First-principles data

intermetallic MoCr (010) [Cmmm], 12.8 Å slab
functional: DFT (r2SCAN)
remark: doubtful: it includes the strain energy of another functional's geometry
surface energy: 2.91 J/m^2